LiCrTe2 (P-3m1, #164) by HSE03 => net magnetization 0.75 μB/atom